{"compound": "A-type Y2O3", "space_group": "No. 164", "system": "+0.5% biaxial strain parallel to (0001)", "method": "DFT-PBEsol", "harmonic mean of the directional hole effective masses [mₑ]": 0.880}
{"compound": "orthorhombic ordered Al0.75Ga0.25Sb0.5As0.5", "space_group": "No. 35", "system": "+3.6% biaxial strain parallel to (001)", "method": "SCAN", "harmonic mean of the directional hole effective masses [mₑ]": 0.126}
{"compound": "tetragonal ordered PbHf0.5Ti0.5O3", "space_group": "No. 99", "method": "DFT-PBEsol", "harmonic mean of the directional hole effective masses [mₑ]": 0.511, "C11 [GPa]": 266.7, "C12 [GPa]": 92.05, "C13 [GPa]": 88.60, "C33 [GPa]": 149.0}
{"compound": "orthorhombic ordered Sn0.25Ge0.25Si0.5O2", "space_group": "No. 35", "method": "DFT-PBEsol", "harmonic mean of the directional hole effective masses [mₑ]": 1.391}